Computed values

r2SCAN+rVV10 predicts that RbBaUS4 (#107) has an energy of formation of -1.88 eV per atom.
r2SCAN+rVV10 predicts that CsTlBr3 (#148) has a volume of 38.3 Å³ per atom.